DFT results

Task: estimate the r2SCAN+rVV10 result for the neutral Se<sub>Bi</sub> defect (site 6 of 6) in Bi<sub>3</sub>Te<sub>2</sub>Se (space group P3m1, no. 156) (supercell size: 36 atoms).
Answer: calculated electronic gap between occupied and empty levels 0.000 eV